AuAg5 [P-62m], Zn substituting for Ag (next to 9 Ag and 3 Au), 1 in 30 by r²SCAN (remark: doubtful) -> density of states within about 0.4 eV of the Fermi level 0.281 states/eV per atom
Hf<sub>3</sub>VC<sub>2</sub>As<sub>2</sub> [P3m1, #156], neutral H interstitial defect (H<sub>i</sub>), periodic cell with 32 atoms by r2SCAN+SOC -> density of states within about 0.4 eV of the Fermi level 0.377 states/eV per atom
TaFeGe [P6<sub>3</sub>mc, #186], Nb replacing Ta (NbTa), 1 of 12 replaced by r2SCAN+rVV10 -> density of states within about 0.4 eV of the Fermi level 0.430 states/eV per atom, spin polarisation near the Fermi level -35.18 %, net spin moment of the cell 18.58 μB, largest spin moment on one atom 1.900 μB
Sc<sub>2</sub>ZrGaN [P4/mmm, #123], neutral Ga vacancy (VGa), periodic cell with 40 atoms by PBEsol -> density of states within about 0.4 eV of the Fermi level 0.583 states/eV per atom
Ba2GeTe5 [Cm] by vdW-DF -> density of states within about 0.4 eV of the Fermi level 0.141 states/eV per atom
HfCu2 [P6/mmm] by LDA -> density of states within about 0.4 eV of the Fermi level 0.532 states/eV per atom
ordered Pd<sub>2</sub>NiSi<sub>3.5</sub>Ge<sub>0.5</sub> [Cm, #8] by r²SCAN -> density of states within about 0.4 eV of the Fermi level 0.304 states/eV per atom
Ta<sub>4</sub>Si<sub>3</sub> [I4/mmm, #139] by r²SCAN -> density of states within about 0.4 eV of the Fermi level 0.496 states/eV per atom